Calculations on a Na atom occupying a Hf lattice site (Na(Hf)) in baddeleyite-type hafnium(IV) oxide (charge -3, atom: Hf with 7 O at 1.97 to 2.32 Å, 3.2 Å from the defect) with r2SCAN ΔSCF (remark: such values missed their lab check, which had only other elements; the frozen core may make Hf's shifts 10 to 20% too large) yield an E_B(Hf 4f) − E_B(Hf 4f, perfect crystal) of -0.90 eV, an initial-state Hf 4f binding-energy shift with respect to the pristine crystal of -0.90 eV and a ΔE_B(Hf 4f) due to final-state effects (vs. the pristine host) of 0.00 eV.

With PBEsol ΔSCF on r2SCAN geometries, we obtain for a Hf atom (bonded to 5 O at 1.94 to 2.27 Å and 1 F at 2.20 Å; bonded to the added F; 3.0 Å into the monoclinic HfO2(010) from the electrode's outer plane) at F on O's site (2.0 Å into the monoclinic HfO2(010) from the electrode's outer plane) in a stack of stack of HfO₂ (monoclinic, (010) orientation) between TiN(001) electrodes with its oxygen content raised by 3.7 atoms/nm² (remark: atoms' shifts narrowly missed their lab check; one small model of the interface; a final state screened by an electron from the metal, up to 1 eV under the poorly screened one; the frozen core made Hf's shifts 21% too large in test molecules) a defect-induced shift in the Hf 4f binding energy of the same atom of 0.17 eV, an initial-state term of ΔE_B(Hf 4f) relative to the same atom in the defect-free model of 0.22 eV and a final-state contribution to the Hf 4f core-level shift relative to the same atom without the defect of -0.05 eV.

Calculations on a Hf atom (bonded to 6 O at 2.01 to 2.30 Å; 6.1 Å into the amorphous HfO2 from the interface) in a stack of a-HfO₂ on a-SiO₂ (model 2) with r2SCAN ΔSCF on HSE06 geometries (remark: atoms' shifts narrowly missed their lab check; one small model of the interface; the frozen core made Hf's shifts 21% too large in test molecules) yield a ΔE_B(Hf 4f) referenced to the average line position inside the a-HfO₂ layer of 0.14 eV.

Calculations on interstitial N in HfZrO4 [Pc] (polar orthorhombic phase, Hf and Zr in alternate (001) planes, charge +3, atom: Hf with 7 O at 1.98 to 2.29 Å and 1 N at 2.38 Å, 2.4 Å from the defect) with HSE06 ΔSCF on r2SCAN geometries (remark: such values missed their lab check, which had only other elements; the frozen core may make Hf's shifts 10 to 20% too large) yield an E_B(Hf 4f) − E_B(Hf 4f, perfect crystal) of 0.72 eV.

With HSE06 ΔSCF, we obtain for a Hf atom (bonded to 5 O at 2.01 to 2.26 Å; 2.0 Å from the defect's centre; 2.1 Å into the amorphous HfO2 from the interface) at an O vacancy (charge +1; spin moment 1 μB; 3.1 Å into the amorphous HfO2 from the interface) in a stack of HfO₂ on Al₂O₃ (both amorphous) (remark: atoms' shifts narrowly missed their lab check; one small model of the interface; the mean of any spin-split line; the frozen core made Hf's shifts 21% too large in test molecules) a Hf 4f XPS peak shift toward higher binding energy from the average position inside the amorphous HfO₂ before the defect is introduced of 0.12 eV.